compound & symmetry & system & measured & theory & remark & result \\
\hline
CdIrLi2 & I4/mmm & - & - & PET-OMat-S (machine-learned potential) & - & single-crystal elastic constant C44 45.94 GPa; Poisson's ratio (Voigt–Reuss–Hill average) 0.307; longitudinal wave velocity of the polycrystalline aggregate 3.628 km s⁻¹; aggregate shear-wave velocity V$_S$ 1.915 km s⁻¹; Debye temperature derived from elastic moduli 258.9 K \\
Al6TeSe2S3 & P3m1 & - & - & MACE-MPA-0+D3(BJ) (machine-learned potential) & - & single-crystal elastic constant C44 11.02 GPa; Poisson's ratio (Voigt–Reuss–Hill average) 0.282 \\
Ca4As2HBr & R-3m & - & - & PET-OMat-S+D3(BJ) (machine-learned potential) & - & single-crystal elastic constant C44 26.38 GPa; Poisson's ratio (Voigt–Reuss–Hill average) 0.271; longitudinal wave velocity of the polycrystalline aggregate 4.184 km s⁻¹; aggregate shear-wave velocity V$_S$ 2.345 km s⁻¹; Debye temperature derived from elastic moduli 269.0 K \\
Ta$_3$NaK$_2$O$_9$ & P$\bar{3}$m1 & - & - & MACE-MPA-0 (machine-learned potential) & - & single-crystal elastic constant C44 129.9 GPa; Poisson's ratio (Voigt–Reuss–Hill average) 0.247; longitudinal wave velocity of the polycrystalline aggregate 6.937 km s⁻¹; aggregate shear-wave velocity V$_S$ 4.023 km s⁻¹; Debye temperature derived from elastic moduli 566.1 K \\
Sc2IrCu & Fm-3m & - & - & HSE06 hybrid DFT & - & single-crystal elastic constant C44 59.47 GPa; Poisson's ratio (Voigt–Reuss–Hill average) 0.335; longitudinal wave velocity of the polycrystalline aggregate 4.810 km s⁻¹; aggregate shear-wave velocity V$_S$ 2.398 km s⁻¹; Debye temperature derived from elastic moduli 312.4 K \\
Rh$_3$Ta & I4/mmm & - & - & MACE-MPA-0 (machine-learned potential) & - & single-crystal elastic constant C44 159.5 GPa; Poisson's ratio (Voigt–Reuss–Hill average) 0.294; longitudinal wave velocity of the polycrystalline aggregate 5.638 km s⁻¹; aggregate shear-wave velocity V$_S$ 3.044 km s⁻¹; Debye temperature derived from elastic moduli 411.3 K \\
ZnSr$_2$H$_6$ & I4/mmm & - & - & PET-MAD-S 1.6 (machine-learned potential) & - & single-crystal elastic constant C44 33.98 GPa; Poisson's ratio (Voigt–Reuss–Hill average) 0.230; longitudinal wave velocity of the polycrystalline aggregate 4.455 km s⁻¹; aggregate shear-wave velocity V$_S$ 2.637 km s⁻¹; Debye temperature derived from elastic moduli 381.9 K \\
Al$_6$Ga$_2$Rh & P$\bar{6}$2m & - & - & MACE-MPA-0 (machine-learned potential) & - & single-crystal elastic constant C44 26.54 GPa; Poisson's ratio (Voigt–Reuss–Hill average) 0.392; longitudinal wave velocity of the polycrystalline aggregate 4.869 km s⁻¹; aggregate shear-wave velocity V$_S$ 2.055 km s⁻¹; Debye temperature derived from elastic moduli 272.8 K \\
MgSr$_4$O$_5$ & I4/mmm & - & - & MACE-MPA-0 (machine-learned potential) & - & single-crystal elastic constant C44 58.64 GPa; Poisson's ratio (Voigt–Reuss–Hill average) 0.217; longitudinal wave velocity of the polycrystalline aggregate 5.953 km s⁻¹; aggregate shear-wave velocity V$_S$ 3.580 km s⁻¹; Debye temperature derived from elastic moduli 464.4 K \\
Pt$_3$Al$_3$Ti$_2$ & R$\bar{3}$m & - & - & PET-OMat-S (machine-learned potential) & - & single-crystal elastic constant C44 61.82 GPa; Poisson's ratio (Voigt–Reuss–Hill average) 0.289; longitudinal wave velocity of the polycrystalline aggregate 4.957 km s⁻¹; aggregate shear-wave velocity V$_S$ 2.698 km s⁻¹; Debye temperature derived from elastic moduli 359.6 K \\
AgFe$_2$Ti$_3$ & P4/mmm & - & - & PET-OMat-S (machine-learned potential) & - & single-crystal elastic constant C44 50.03 GPa; Poisson's ratio (Voigt–Reuss–Hill average) 0.334; longitudinal wave velocity of the polycrystalline aggregate 5.487 km s⁻¹; aggregate shear-wave velocity V$_S$ 2.737 km s⁻¹; Debye temperature derived from elastic moduli 375.6 K \\
FeNb$_8$ & I4/mmm & - & - & MACE-MPA-0 (machine-learned potential) & - & single-crystal elastic constant C44 18.48 GPa; Poisson's ratio (Voigt–Reuss–Hill average) 0.415; longitudinal wave velocity of the polycrystalline aggregate 5.215 km s⁻¹; aggregate shear-wave velocity V$_S$ 1.986 km s⁻¹; Debye temperature derived from elastic moduli 258.9 K \\
SnTe & P6$_3$/mmc & - & SnTe (Fm-3m): Poisson's ratio 0.3 (ultrasonic pulse echo), longitudinal speed of sound 3.23 km/s (298 K), transverse speed of sound 1750 m/s (ultrasonic pulse echo), Debye temperature 130 K (approximate) & PET-MAD-S 1.6 (machine-learned potential) & - & single-crystal elastic constant C44 33.85 GPa; Poisson's ratio (Voigt–Reuss–Hill average) 0.283; longitudinal wave velocity of the polycrystalline aggregate 3.193 km s⁻¹; aggregate shear-wave velocity V$_S$ 1.756 km s⁻¹; Debye temperature derived from elastic moduli 181.6 K \\
Ru$_8$Mo & I4/mmm & - & - & MACE-MPA-0 (machine-learned potential) & - & single-crystal elastic constant C44 236.1 GPa; Poisson's ratio (Voigt–Reuss–Hill average) 0.255; longitudinal wave velocity of the polycrystalline aggregate 6.949 km s⁻¹; aggregate shear-wave velocity V$_S$ 3.985 km s⁻¹; Debye temperature derived from elastic moduli 544.0 K \\
CeAsSb & P4/nmm & - & - & r2SCAN meta-GGA & - & single-crystal elastic constant C44 32.18 GPa; maximum zone-centre phonon frequency ω$_{max}$ of the modelled cell 164.7 1/cm; Poisson's ratio (Voigt–Reuss–Hill average) 0.258; longitudinal wave velocity of the polycrystalline aggregate 4.239 km s⁻¹; aggregate shear-wave velocity V$_S$ 2.421 km s⁻¹; Debye temperature derived from elastic moduli 271.7 K \\
Bi$_3$Al$_2$Ga & P3m1 & - & - & PET-OMat-S (machine-learned potential) & - & single-crystal elastic constant C44 18.25 GPa; Poisson's ratio (Voigt–Reuss–Hill average) 0.266; longitudinal wave velocity of the polycrystalline aggregate 3.246 km s⁻¹; aggregate shear-wave velocity V$_S$ 1.834 km s⁻¹; Debye temperature derived from elastic moduli 188.0 K \\
Sn5RhU & P4/mmm & - & - & PET-OMat-S (machine-learned potential) & - & single-crystal elastic constant C44 16.02 GPa; Poisson's ratio (Voigt–Reuss–Hill average) 0.357; longitudinal wave velocity of the polycrystalline aggregate 3.244 km s⁻¹; aggregate shear-wave velocity V$_S$ 1.531 km s⁻¹; Debye temperature derived from elastic moduli 178.2 K \\
InGa5BSb7 & R3m & - & - & PET-OMAD-S (machine-learned potential) & - & single-crystal elastic constant C44 22.36 GPa; Poisson's ratio (Voigt–Reuss–Hill average) 0.286; empirical-model Hv 3.830 GPa; longitudinal wave velocity of the polycrystalline aggregate 3.860 km s⁻¹; aggregate shear-wave velocity V$_S$ 2.112 km s⁻¹; Debye temperature derived from elastic moduli 231.8 K \\
ZnInSbSe & R3m & - & - & SevenNet-l3i5 (machine-learned potential) & - & single-crystal elastic constant C44 15.30 GPa; Poisson's ratio (Voigt–Reuss–Hill average) 0.338; longitudinal wave velocity of the polycrystalline aggregate 3.450 km s⁻¹; aggregate shear-wave velocity V$_S$ 1.705 km s⁻¹; Debye temperature derived from elastic moduli 181.9 K \\
AlInIr$_4$Mn$_2$ & P4/mmm & - & - & PET-OMat-S (machine-learned potential) & - & single-crystal elastic constant C44 127.5 GPa; Poisson's ratio (Voigt–Reuss–Hill average) 0.315; longitudinal wave velocity of the polycrystalline aggregate 4.810 km s⁻¹; aggregate shear-wave velocity V$_S$ 2.502 km s⁻¹; Debye temperature derived from elastic moduli 340.3 K \\
SnPtCd & F$\bar{4}$3m & on the lattice of MgPtSn & - & r2SCAN meta-GGA & - & single-crystal elastic constant C44 28.48 GPa; Poisson's ratio (Voigt–Reuss–Hill average) 0.403; longitudinal wave velocity of the polycrystalline aggregate 3.860 km s⁻¹; aggregate shear-wave velocity V$_S$ 1.553 km s⁻¹; Debye temperature derived from elastic moduli 190.3 K \\
IrRbPO$_6$ & P312 & - & - & MACE-MPA-0 (machine-learned potential) & - & single-crystal elastic constant C44 9.57 GPa; Poisson's ratio (Voigt–Reuss–Hill average) 0.351; longitudinal wave velocity of the polycrystalline aggregate 4.391 km s⁻¹; aggregate shear-wave velocity V$_S$ 2.105 km s⁻¹; Debye temperature derived from elastic moduli 282.9 K \\
La$_2$Mg$_3$O$_6$ & R3m & - & - & SevenNet-l3i5 (machine-learned potential) & doubtful: the cell is unstable against strain in DFT & single-crystal elastic constant C44 24.87 GPa; Poisson's ratio (Voigt–Reuss–Hill average) 0.364; longitudinal wave velocity of the polycrystalline aggregate 5.540 km s⁻¹; aggregate shear-wave velocity V$_S$ 2.562 km s⁻¹; Debye temperature derived from elastic moduli 343.4 K \\
Pt$_{12}$MnTi$_3$ & Im$\bar{3}$m & - & - & DFT (PBEsol) & - & single-crystal elastic constant C44 148.8 GPa; largest single-site spin moment (m$_{max}$) 4.040 Bohr magnetons; Poisson's ratio (Voigt–Reuss–Hill average) 0.303; longitudinal wave velocity of the polycrystalline aggregate 4.837 km s⁻¹; aggregate shear-wave velocity V$_S$ 2.569 km s⁻¹; Debye temperature derived from elastic moduli 348.5 K \\